Computed values

Formula & Symmetry & Method & Result \\
\hline
Sm3Pt7Sb4 & C2/m, No. 12 & DFT (r2SCAN) & interband ε2 at 3 eV 17; interband ε2 at 5 eV 9.2 \\
Cr5B2As & I4/mcm, No. 140 & DFT (r2SCAN) & nearest-neighbour B–B distance 1.89 Å; nearest-neighbour Cr–B distance 2.18 Å; nearest-neighbour Cr–As distance 2.47 Å \\
Sc2RuIn2 & I4/mmm & DFT (r2SCAN) & number of 5p electrons per indium atom in filled states 2.1; mean energy of the filled indium 5p states measured from the Fermi level -3.42 eV \\
Cs2CaGeCl6 & Fm-3m, No. 225 & r2SCAN + spin-orbit coupling & spin-splitting energy ΔE (VB) 0.00 meV; valence-band spin-splitting strength αv 0.00 eV Å; conduction band spin-splitting energy 0.00 meV; SOC-induced spin-splitting parameter α (conduction band) 0.00 eV Å \\
Na2PtH6 & Fm-3m, No. 225 & GW (G0W0@r2SCAN) & computed E_gap 6.05 eV \\
BiZrSbO6 & P-31c, No. 163 & hybrid DFT (HSE06) & computed direct band gap 3.42 eV; computed electronic band gap Eg with SOC included 3.09 eV; computed minimum direct band gap with spin-orbit coupling 3.09 eV \\
MgCu2Ga & Fm-3m & DFT (r2SCAN) & reflectance (λ = 450 nm) 65 %; reflectance (λ = 550 nm) 58 %; reflectance (λ = 633 nm) 44 %; reflectance (λ = 650 nm) 39 % \\
Zr2Ni2Zn3 & C2/m, No. 12 & DFT (r2SCAN) & B0 136 GPa \\